Q: What does DFT-HSE06 give for MnGe3Te4 (Pm)?
A: The computed smallest direct band-gap energy Eg,dir is 0.79 eV.

Q: What does DFT-HSE06 give for mercury(I) molybdate (Hg2MoO4) (P2/c, #13)?
A: The computed smallest direct band-gap energy Eg,dir is 3.35 eV.

Task: estimate the DFT-HSE06 result for KTl4Se2I (I4/mcm).
Answer: computed smallest direct band-gap energy Eg,dir 0.68 eV

Task: estimate the DFT-HSE06 result for PICl6 (P-421m, #113).
Answer: computed smallest direct band-gap energy Eg,dir 3.34 eV

Q: What does DFT-HSE06 give for ordered K0.5Na0.5VO3 (C2/c, #15)?
A: The computed smallest direct band-gap energy Eg,dir is 4.87 eV.

Q: What does r²SCAN+rVV10 give for Sb2TeSe2 (R-3m, #166)?
A: The computed smallest direct band-gap energy Eg,dir is 0.59 eV.

Q: What does DFT-PBEsol give for BaWN3 (P1, #1)?
A: The computed smallest direct band-gap energy Eg,dir is 1.20 eV and the computed energy gap including spin-orbit interaction is 0.80 eV.

Q: What does DFT-r2SCAN give for YZnSnH (P3m1, #156)?
A: The computed smallest direct band-gap energy Eg,dir is 0.39 eV.